Computed values

When CrRuO4 (Cmmm) is calculated with DFT (r2SCAN), the density is 5.98 g/cm³, the energy above competing phases is 7 meV/atom, the cohesive energy is 5.21 eV/atom and the states at Fermi level is 0.33 per eV per atom.